Within optB88-vdW, KAuICl [Cm] is found to have a ΔE_mix vs. R-3m KAuCl2 and R-3m KAuI2 of -0.273 meV atom⁻¹.
Within r²SCAN, ordered KAuI0.5Cl1.5 [Cm] (remark: doubtful: the cell and its end members may not have kept one structure) is found to have a ΔE_mix vs. R-3m KAuCl2 and R-3m KAuI2 of -8.522 meV atom⁻¹.